First-principles data

r2SCAN+rVV10 predicts that MgPTe3 [C2/m, monoclinic] has a shear modulus of elasticity of 14 GPa and a modulus of elasticity of 36 GPa.
r2SCAN meta-GGA predicts that intermetallic Pr3Au5In [Amm2, orthorhombic] has a shear modulus of elasticity of 25 GPa and a modulus of elasticity of 69 GPa.
r2SCAN+rVV10 gives the potassium tin telluride K2SnTe5 [I4/mcm, tetragonal] a shear modulus of elasticity of 13 GPa and a modulus of elasticity of 33 GPa.
r2SCAN meta-GGA predicts that the zirconium titanium arsenide Zr3TiAs4 [P3m1, trigonal] has a shear modulus of elasticity of 72 GPa and a modulus of elasticity of 182 GPa.
r2SCAN meta-GGA gives the titanium molybdenum boride Ti3Mo3B4 [Amm2, orthorhombic] a shear modulus of elasticity of 193 GPa and a modulus of elasticity of 462 GPa.
r2SCAN meta-GGA gives the barium copper germanide BaCu2Ge [P63/mmc, hexagonal] a shear modulus of elasticity of 23 GPa and a modulus of elasticity of 62 GPa.
DFT (PBEsol) predicts that intermetallic HfMn3 [P3m1, trigonal] has a shear modulus of elasticity of 69 GPa and a modulus of elasticity of 186 GPa.
r2SCAN meta-GGA predicts that Tl2GeO3 [Cmc21, orthorhombic] has a shear modulus of elasticity of 14 GPa and a modulus of elasticity of 33 GPa.
r2SCAN meta-GGA gives ZnZr4N3 [P63/mmc] a shear modulus of elasticity of 98 GPa and a modulus of elasticity of 250 GPa.
r2SCAN+U+rVV10 gives Magnéli phase V4O7 a shear modulus of elasticity of 92 GPa and a modulus of elasticity of 243 GPa.
r2SCAN meta-GGA predicts that Bi3Ga5O12 [Ia-3d] has a shear modulus of elasticity of 72 GPa and a modulus of elasticity of 188 GPa.
r2SCAN+U gives Li4CrTiO6 [C2] a shear modulus of elasticity of 80 GPa and a modulus of elasticity of 195 GPa.